Calculated properties

D03 Fe3Ge, manganese-on-germanium substitution, 1-in-8 replacement
functional: OFR2
remark: doubtful: it includes the strain energy of another functional's geometry
substitution energy: 0.66 eV

Cu3SbS4 in Pmn21, Be substituting for Cu (site 2 of 2), 1 in 12
functional: r²SCAN
substitution energy: -1.12 eV

FeSb2Se4 in #2, phosphorus-on-selenium substitution (site 2 of 4), 1-in-16 replacement
functional: PET-OMat-S (machine-learned potential)
remark: not the ground state; doubtful: it relaxed to a cell whose proportions differ from the given one's by over 8%
substitution energy: 0.52 eV

C4Nb4Ti in #87, oxygen-on-carbon substitution, 1-in-16 replacement
functional: HSE
substitution energy: -1.68 eV

InGaBAs3 in Imm2, Cd substituting for In, 1 in 5
functional: HSE
substitution energy: 0.59 eV

AlB4Mg in #191, tin-on-aluminum substitution, 1-in-4 replacement
functional: LDA
remark: doubtful: it includes the strain energy of another functional's geometry
substitution energy: 3.53 eV

As2AuBaPt in #67, strontium-on-barium substitution, 1-in-6 replacement
functional: OFR2
remark: doubtful: it includes the strain energy of another functional's geometry
substitution energy: 0.22 eV

ferroelectric LiNbO3 in R3c, B substituting for Li, 1 in 8
functional: r²SCAN
remark: doubtful
substitution energy: 3.19 eV